{"formula": "Mg/Ge co-doped rocksalt AlN with 12.5% Mg and 12.5% Ge on the cation sites", "case": "zero pressure, one Al36Mg6Ge6N48 SQS", "xc": "HSE06 on r2SCAN+rVV10 geometries", "remark": "this method missed its lab check", "calculated bandgap energy (counting any defect levels) [eV]": 3.91}
{"formula": "amorphous oxide of In and Ga in the atomic ratio 1:2", "case": "O atom (bonded to 3 Ga; 3.86 Å from the defect) at an O vacancy (charge +2; the missing O was bonded to 1 In and 2 Ga; nearest metals Ga at 2.4 Å, In at 2.5 Å, Ga at 2.5 Å, In at 3.1 Å and Ga at 3.6 Å)", "xc": "r2SCAN meta-GGA", "remark": "such values missed their lab check; a learned potential made the glass; includes a lasting rearrangement of the glass", "nuclear quadrupole coupling constant C_Q of ¹⁷O [MHz]": 5.76, "asymmetry parameter of the nuclear quadrupole interaction": 0.28}